Ru(0001)-p(2×2)-O (θ = 1/4, hcp sites), surface Ru atom (bonded to 9 Ru, and to S of the adsorbate; 1.2 Å below the adsorbate-free surface's top heavy atom) beside intact adsorbed EtSH, coverage 0.99 per nm²; r²SCAN+rVV10; minimum Ru–Ru bond length: 2.60 angstrom; largest bonded Ru–Ru distance: 2.72 angstrom; interatomic distance of the Ru-S bond (substrate to adsorbate): 2.39 angstrom